At the r²SCAN level, the (1 0 0) face of TiPtNiZn (space group I-4m2, #119) (film thickness 7.6 Å) shows a computed energy gap of 0.0 eV.

According to SevenNet-l3i5 (machine-learned potential), SnHfSi₂O₇ (space group C2, #5) has a shear modulus (VRH average) of 54.48 GPa, a Young's modulus E in the Hill approximation of 142.3 GPa and a Poisson's ratio (Hill) of 0.306.

At the r²SCAN level, a neutral platinum antisite on the calcium site (Pt(Ca)) in CaPt₄Al₆ (space group P-6m2, #187) (66-atom supercell) shows an electronic density of states near the Fermi level (within about 0.4 eV) of 0.361 states/eV per atom.

According to optPBE-vdW, substitutional nitrogen on the carbon site (N(C)) in Ti₃AlC (space group Cmcm, #63) (on 1 of 6 sublattice sites) (remark: doubtful: it includes the strain energy of another functional's geometry) has a substitutional energy of -2.0 eV.

According to HSE06, the (100) surface of Fr5Br4I (space group Immm) (5.2 Å film) has a CBM depth below vacuum of 1.5 eV.

At the AM05 level, the (1 0 0) face of Fe₄Pd₄Ni₅ (space group I4/m, #87) (film thickness 14.0 Å) shows a net magnetic moment μ of 1.3 Bohr magnetons per atom.

At the r²SCAN level, the (0 0 1) face of Au₂Ag₈In (space group C2/m, #12) (film thickness 18.7 Å) shows a mean nearest-neighbour (NN) spacing of 2.861 Å, a slab thickness between the outermost nuclei of 18.11 Å and a minimum atomic pair distance r_min of 2.805 Å.

According to HISS+SOC, substitutional arsenic on the antimony site (As(Sb)) in CdInSbTe (space group R3m, #160) (on 1 of 7 sublattice sites) has a computed width of the largest electronic gap close to EF of 0.794 eV and a computed E_gap (HOMO-LUMO) of 0.794 eV.